{"compound": "LiBrF6", "space_group": "#12", "method": "HSE", "calculated Eg (monolayer) [eV]": 4.91}
{"compound": "YPSe4", "space_group": "#2", "method": "r2SCAN+rVV10", "calculated Eg (monolayer) [eV]": 1.81, "calculated lowest single-layer direct bandgap [eV]": 1.93}
{"compound": "LiPu3Br8", "space_group": "#166", "method": "r2SCAN+rVV10", "calculated Eg (monolayer) [eV]": 0.00, "calculated band gap of the insulating spin channel in the monolayer [eV]": 5.35}
{"compound": "UH12C8O6", "space_group": "#2", "method": "HSE", "calculated Eg (monolayer) [eV]": 4.62}
{"compound": "HgCdS2", "space_group": "#11", "method": "HSE", "calculated Eg (monolayer) [eV]": 2.07}
{"compound": "ScSBr", "space_group": "#59", "method": "HSE", "calculated Eg (monolayer) [eV]": 3.21}
{"compound": "SmYGeI2", "space_group": "P3m1", "method": "r2SCAN+rVV10", "remark": "4f levels left out", "calculated Eg (monolayer) [eV]": 0.38, "calculated lowest single-layer direct bandgap [eV]": 0.70}
{"compound": "BaPbI4", "space_group": "#12", "method": "HSE", "calculated Eg (monolayer) [eV]": 3.65}